DFT results

* scandium chromium zinc carbide (Sc2CrZnC) [P4/mmm]: DFT-r2SCAN total magnetic moment per atom 0.45 μB per atom
* rubidium copper iron chloride (RbCuFe2Cl8) [C2/m]: r2SCAN+U+rVV10 total magnetic moment per atom 0.00 μB per atom
* lanthanum iron carbide (LaFeC) [C2/m]: DFT-r2SCAN total magnetic moment per atom 0.00 μB per atom
* C13H14CuN4O2S [P-1]: r2SCAN+rVV10 total magnetic moment per atom 0.00 μB per atom
* lanthanum copper oxide (La12Cu6O25) [C2]: DFT-r2SCAN total magnetic moment per atom 0.00 μB per atom
* rubidium neptunium oxide (Rb4NpO5) [I4]: DFT-r2SCAN total magnetic moment per atom 0.00 μB per atom
* V-Mn-Zn compound V4Mn5Zn [P4/mmm]: DFT-r2SCAN total magnetic moment per atom 0.00 μB per atom
* cesium chromium telluride (CsCrTe2) [R3m]: r2SCAN+rVV10 total magnetic moment per atom 0.00 μB per atom